Simulation summary

Formula & System & Method & Remark & ETS relative to the separated reactants [eV] & ETS(inhibited) − ETS(uninhibited), each at its best site [eV] \\
\hline
bare TiN(100) & reaction MoCl5 → MoCl4* + Cl* at a full inhibitor layer of benzoic acid (bound by PhCOOH → C7H5O2* + ½ H2; 5.6 per nm²), 1.78 nm² cell & rev-vdW-DF2//r2SCAN+rVV10 & not checked against measurements; a surface atom is drawn up, over an unknown barrier; from a constrained structure, not a true saddle & 4.68 & 9.51 \\